{"formula": "RbPbMoO5", "sg": "C2/c", "xc": "DFT-r2SCAN", "real dielectric function ε_1(633 nm)": 2.8, "imaginary part of the relative permittivity at 633 nm": 0.07}
{"formula": "orthorhombic InCuLi2F8", "sg": "Cmmm, orthorhombic", "xc": "DFT-HSE06", "calculated E_g^dir [eV]": 3.62}
{"formula": "orthorhombic WCoO3F2", "sg": "Cmcm, orthorhombic", "xc": "r²SCAN+U", "incompressibility [GPa]": 107}
{"formula": "Ca2Ni4Ge3Si", "sg": "P-4m2", "xc": "DFT-r2SCAN", "Ca-3d N(E_F) per eV per Ca atom": 0.34, "Ni-3d N(E_F) per eV per Ni atom": 0.55, "Ge-4s N(E_F) per eV per Ge atom": 0.034, "Ge-4p N(E_F) per eV per Ge atom": 0.42, "Si-3p N(E_F) per eV per Si atom": 0.30}